Task: estimate the AM05 result for Pb substituting for Sb (6-fold site) in LaSb5O12 (R-3m) (1 in 10) (remark: doubtful: it includes the strain energy of another functional's geometry).
Answer: substitution energy 4.1 eV

Q: What does DFT-HSE06 give for substitutional Bi on the Nb site (BiNb) in Cs2NbBr2I4 (I4/mmm) (1 in 4) (remark: doubtful: it includes the strain energy of another functional's geometry)?
A: The substitution energy is 0.1 eV.

Task: estimate the PET-OMAD-S (machine-learned potential) result for substitutional Pb on the In site (PbIn) in AgInHfS4 (Imma) (1 in 4).
Answer: substitution energy 0.9 eV

Task: estimate the DFT-r2SCAN result for Mo substituting for Ti in Ti2InAl (P4/mmm) (1 in 16).
Answer: substitution energy 0.7 eV

Task: estimate the DFT-HSE06 result for As substituting for Si in Zr2Si2TeSe (P4mm) (1 in 8).
Answer: substitution energy -0.2 eV

Q: What does MACE-MPA-0 (machine-learned potential) give for substitutional As on the Ti site (AsTi) in hexagonal TiB2 (1 in 8)?
A: The substitution energy is 7.2 eV.

Q: What does r²SCAN+SOC give for Pt substituting for Pd in SrPd2GeP (I4mm) (1 in 10) (remark: doubtful: it includes the strain energy of another functional's geometry)?
A: The substitution energy is 0.0 eV.

Q: What does DFT-r2SCAN give for substitutional Pt on the Co site (PtCo) in Ti3IrCo2 (P4/mmm) (1 in 8) (remark: doubtful: it relaxed to a cell whose proportions differ from the given one's by over 8%)?
A: The substitution energy is -0.8 eV.

Q: What does r²SCAN+rVV10 give for substitutional Ge on the B site (GeB) (next to 2 P and 2 Sb) in B4P2AsSb (Pmm2) (1 in 16)?
A: The substitution energy is 2.5 eV.

Q: What does r²SCAN+rVV10 give for substitutional Se on the O site (SeO) in LiNbO2 (P63/mmc) (1 in 16)?
A: The substitution energy is 5.4 eV.

Q: What does MACE-MPA-0 (machine-learned potential) give for substitutional Ni on the Pt site (NiPt) in PtPd3Al3Si (R3) (1 in 4)?
A: The substitution energy is 0.9 eV.

Task: estimate the DFT-HSE06 result for Ni substituting for Rh (next to 8 Rh and 4 V) in VRh6Ga (P4/mmm) (1 in 24) (remark: doubtful: it includes the strain energy of another functional's geometry).
Answer: substitution energy 0.3 eV

Task: estimate the DFT-r2SCAN result for substitutional Al on the In site (AlIn) in PdAu3In (C2/c) (1 in 6).
Answer: substitution energy -0.3 eV

Task: estimate the DFT-HSE06 result for Si substituting for As (site 2 of 4) in Al5As4Sb (Cm) (1 in 20) (remark: doubtful: it includes the strain energy of another functional's geometry).
Answer: substitution energy 2.4 eV

Task: estimate the DFT-PBEsol result for substitutional P on the O site (PO) (site 2 of 3) in GeO2 (Ama2) (1 in 24).
Answer: substitution energy 4.1 eV

Task: estimate the DFT-HSE06 result for Mg substituting for Ti in Ti2Mo2Ru (I4/mmm) (1 in 10).
Answer: substitution energy 2.1 eV